{"compound": "intermetallic Co₂RhPt", "space_group": "P4/mmm, #123", "method": "r²SCAN", "shear modulus of elasticity [GPa]": 106, "Young modulus [GPa]": 274, "Poisson's ratio": 0.30, "universal elastic anisotropy index": 1.0}
{"compound": "yttrium cobalt hydride (YCo₃H₂)", "space_group": "R-3m, #166", "method": "r²SCAN", "shear modulus of elasticity [GPa]": 36.4, "universal elastic anisotropy index": 2.0}
{"compound": "Ni₂P₅O₁₆", "space_group": "P2/c, #13", "method": "r2SCAN+U", "shear modulus of elasticity [GPa]": 33.6, "Young modulus [GPa]": 81.1, "Poisson's ratio": 0.20, "universal elastic anisotropy index": 0.66}
{"compound": "lanthanum nickel aluminum oxide (La₃NiAl₂O₉)", "space_group": "P321, #150", "method": "r2SCAN+U", "shear modulus of elasticity [GPa]": 85.2, "Young modulus [GPa]": 222, "universal elastic anisotropy index": 1.7}
{"compound": "calcium nickel rhodium antimonide (Ca₂Ni₄RhSb₃)", "space_group": "P-4m2, #115", "method": "r²SCAN", "shear modulus of elasticity [GPa]": 20.7, "Young modulus [GPa]": 58.1, "universal elastic anisotropy index": 1.5}
{"compound": "C15 Laves phase GdRu₂", "method": "r²SCAN", "shear modulus of elasticity [GPa]": 16.9, "Young modulus [GPa]": 48.9, "universal elastic anisotropy index": 2.1}
{"compound": "intermetallic LuFe₂", "space_group": "P6₃/mmc, #194", "method": "r²SCAN", "shear modulus of elasticity [GPa]": 29.3, "universal elastic anisotropy index": 0.08}
{"compound": "lead zirconium oxide (PbZr₃O₈)", "space_group": "I-42m, #121", "method": "r²SCAN", "shear modulus of elasticity [GPa]": 42.1, "Young modulus [GPa]": 117, "universal elastic anisotropy index": 10}
{"compound": "iron ruthenium iridium germanide (FeRuIrGe)", "space_group": "F-43m, #216", "method": "r²SCAN", "shear modulus of elasticity [GPa]": 89.5, "Young modulus [GPa]": 239, "universal elastic anisotropy index": 0.17}
{"compound": "chromium cobalt boride (Cr₂Co₂₁B₆)", "space_group": "Fm-3m, #225", "method": "r²SCAN", "shear modulus of elasticity [GPa]": 84.8, "Young modulus [GPa]": 225}
{"compound": "intermetallic MnRuAl₁₂", "space_group": "Amm2, #38", "method": "r²SCAN", "shear modulus of elasticity [GPa]": 67.4, "Young modulus [GPa]": 167, "Poisson's ratio": 0.24, "universal elastic anisotropy index": 0.43, "ratio of bulk to shear moduli (K/G)": 1.59, "speed of sound (longitudinal) [km s⁻¹]": 7.28}
{"compound": "SrPd2SbAs", "space_group": "P4/nmm", "method": "r²SCAN", "shear modulus of elasticity [GPa]": 20.5, "Young modulus [GPa]": 57.2, "universal elastic anisotropy index": 0.37}